We ran HSE12s on the (010) surface of PtPd5GeSi2 in Amm2 (5.6 Å film) (remark: doubtful: it includes the strain energy of another functional's geometry) and found that its surface energy per unit area is 1.46 J/m².